{"compound": "amorphous Ga-Zn-O with Ga:Zn = 5:1", "system": "O atom (bonded to 3 Ga and 1 Zn at 1.89 to 2.07 Å), defect-free, melt-quenched sample 3", "method": "r²SCAN", "remark": "such values missed their lab check; a learned potential made the glass; the sign means little, as η is near 1", "¹⁷O NMR quadrupolar coupling parameter C_Q [MHz]": -2.42, "electric field gradient asymmetry parameter": 0.98}
{"compound": "clean (-111) face of HfO2 in the monoclinic phase", "system": "N atom (in C2H6N; bonded to 2 C, and to Hf of the surface) of the adsorbed product of the step ZrCp(NMe2)3 → Zr(C5H5)(NMe2)2* + NMe2*, areal coverage of 0.76 per square nanometer", "method": "r2SCAN ΔSCF on r2SCAN+rVV10 geometries", "remark": "not checked against measurements; the product may have lower forms", "N 1s core-level shift (CLS) vs. gas-phase CpZr(NMe2)3 N bonded to 2 C and Zr, mean of 3 alike atoms [eV]": -0.66, "initial-state part of the N 1s shift (relative to N bonded to 2 C and Zr in gaseous ZrCp(NMe2)3, a mean over 3 such atoms) [eV]": 0.20, "final-state (screening) part of the N 1s shift (relative to N bonded to 2 C and Zr in gaseous ZrCp(NMe2)3, a mean over 3 such atoms) [eV]": -0.86}
{"compound": "HfZrO4", "space_group": "Pc", "system": "Al on Hf's site next to Ti on Hf's site, polar orthorhombic phase, Hf and Zr in alternate (001) planes, charge 0, spin 1/2, about C1 symmetry, nucleus: Al with 6 O at 1.87 to 2.02 Å, part of the defect, 1.87 Å from the atom with the most spin", "method": "DD-PBE0 on HSE06 geometries", "remark": "a lower, rearranged state exists", "²⁷Al nuclear quadrupole coupling constant (NQCC) [MHz]": -5.22, "spin density integrated over the atom's Voronoi cell [electrons]": -0.009}
{"compound": "ZrO2 (orthorhombic, Pca21, polar) with 1.56% of the anions replaced by N and 1.56% by H", "system": "fully relaxed Zr32O62NH supercell", "method": "r²SCAN", "remark": "not checked against measurements", "bulk modulus (Voigt–Reuss–Hill average) [GPa]": 208, "arithmetic mean of the Voigt and Reuss shear moduli [GPa]": 105}
{"compound": "hydroxylated wurtzite ZnO(0001) (5.6 bridging OH/nm²)", "system": "surface Zn atom (bonded to 3 O, and to O of the adsorbate; 1.3 Å below the adsorbate-free surface's top heavy atom; one of 2 alike) beside the adsorbed product of the step OH* + tBuOH → OtBu* + H2O, areal coverage of 0.92 per square nanometer", "method": "r2SCAN ΔSCF on r2SCAN+rVV10 geometries", "remark": "the slab has an unscreened polarization field; the slab's own field lowers the top's lines by roughly 0.2 eV against the substrate's; its calibration, in a metal, may not carry over; the product may have lower forms", "Zn 2p3/2 binding energy (referenced to the vacuum level of the adsorbate-free surface, calibrated to one measured line) [eV]": 1024.31}
{"compound": "low-cristobalite SiO2(101) (single-silanol coverage: 4.9 nm⁻²)", "system": "band of the O-H stretch of weakly hydrogen-bonded OH bonded to Si (3 modes per cell) at the reacting site after the step O-SiMe3* + Si2Cl6 → O-Si(SiCl3)Cl2* + SiMe3Cl (earlier: SiMe3(NMe2) binds at O-H and loses NMe2 as HNMe2; SiCl3 = trichlorosilyl), 1.6 nm² surface cell", "method": "GGA-PBEsol", "remark": "the product may have lower forms", "d_avg of the bonds involved in the stretching mode [angstrom]": 0.978}
{"compound": "amorphous Si3N4 with 4.3 F and 4.3 NH per nm²", "system": "etch step (*N)2(*NH)SiF + HCl(g) → (*N)(*NH)SiClF + *NH (HCl breaking the Si-N back bond (to *N)), at the Si that starts bonded to F at 1.59, N at 1.69, N at 1.80 and N at 1.84 Å, whose 1.80 Å bond breaks, 1.16 nm² cell", "method": "HSE06-D3(BJ)//r2SCAN+rVV10", "remark": "r2SCAN+rVV10 missed its lab check on barriers; its edge-sharing tetrahedra may be unusually reactive; one patch of a glass that a learned potential made; one site of one small amorphous model; the surface is metastable, as it has a lower form", "Ea (from the adsorbed state) [eV]": 1.16, "transition-state energy relative to the separated reactants [eV]": 0.74}
{"compound": "ζ-Nb2O5", "system": "Cu_Nb center", "method": "HSE", "d_min(Cu–O), q = -3 [angstrom]": 1.91, "displacement of Cu from the lattice site in charge state -3 [angstrom]": 0.14, "d_min(Cu–O), q = -4 [angstrom]": 2.02, "displacement of Cu from the lattice site in charge state -4 [angstrom]": 0.07}
{"compound": "rhodium substituting for a single nickel atom 3.8 Å beneath the nickel-terminated (100) surface of delta-Ni2Si", "system": "shortest axis b, longest axis c", "method": "rev-vdW-DF2", "remark": "this method missed its lab check on pure metals; the clean slab may be magnetic", "substitution energy of Rh for Ni relative to solid Rh and ferromagnetic bulk Ni [eV]": -0.17}
{"compound": "monoclinic As2Se3", "system": "Ar_i center, atoms exchanged with reservoirs of the pure elements", "method": "rev-vdW-DF2 with HSE06 band edges", "remark": "a lower state may be missing; not converged with the cell's size; not checked against measurements", "formation energy for EF in the middle of the band gap [eV]": 1.60, "most stable charge state with the Fermi level at midgap [e]": 0.00}
{"compound": "NH2NH/Mo(321) with 1.2 preadsorbed C6H5C2H5 per nm²", "system": "1.67 nm² cell, PhEt: ethylbenzene", "method": "optB88-vdW//rev-vdW-DF2", "remark": "the same calculation in rev-vdW-DF2 missed its lab check on clean surfaces", "formation energy referenced to gas-phase NH3 and H2 [eV]": -0.28}
{"compound": "wurtzite GaN", "system": "Li_i center, charge +1, C3v symmetry, local vibrational mode: the 2nd highest of 2, in a phonon gap", "method": "PBEsol at r2SCAN's lattice", "remark": "its lab check passed, but had no case like this", "harm. freq. [1/cm]": 481}
{"compound": "MoSSe homobilayer with atomic sequence S-Mo-Se-Se-Mo-S from the bottom, on the sliding pathway from AbA BcB to AbA CaC", "system": "under -2% biaxial strain, stacking listed bottom to top, anions in uppercase", "method": "LDA", "remark": "the same calculation in r2SCAN+rVV10 missed its lab check", "shear domain wall width (Frenkel-Kontorova model) [nm]": 4.15}
{"compound": "amorphous Ga-Zn oxide (Ga:Zn = 2:1)", "system": "O atom (bonded to 2 Ga and 1 Zn; 3.36 Å from the defect) (the lower in coupling of 2 such) at an O vacancy with two H 3.4 and 5.8 Å away (charge +2; as one H on metal and a hydroxyl; the missing O was bonded to 2 Ga and 1 Zn; the metals nearest to the vacant site are Ga at 1.7 Å, Ga at 2.0 Å, Zn at 2.2 Å, Ga at 3.3 Å and Zn at 3.4 Å)", "method": "r²SCAN", "remark": "such values missed their lab check; a learned potential made the glass; includes a lasting rearrangement of the glass", "¹⁷O NMR quadrupolar coupling parameter C_Q [MHz]": 4.48, "electric field gradient asymmetry parameter": 0.08}
{"compound": "bare W(110) slab", "system": "one impact of a neutral 50 eV Ar atom, impact at 55° to the surface normal on a slab at 0 K, incoming line at perpendicular distances of 1.26 and 1.01 Å from two uppermost W atoms, depth positive below the highest host atom and negative above", "method": "r2SCAN molecular dynamics", "remark": "one trajectory, not a mean", "slab kinetic energy at 26.1 fs [eV]": 0.01, "slab kinetic energy at 30.4 fs [eV]": 0.06, "slab kinetic energy at 40.1 fs [eV]": 3.85, "slab kinetic energy at 46.3 fs [eV]": 5.94, "slab kinetic energy at 50.8 fs [eV]": 9.05, "slab kinetic energy at 65.3 fs [eV]": 7.28}
{"compound": "Al3Ni", "space_group": "Pnma", "system": "interstitial O next to a vacancy of Al, vacancy on the 8d Al site", "method": "PBEsol + defect scattering theory", "remark": "not checked against measurements; only metastable, as the same atoms are lower as a pair; another form has nearly the same energy", "Tr(Δρ0)/(3c) (c → 0) [μΩ cm per at.%]": 36.4}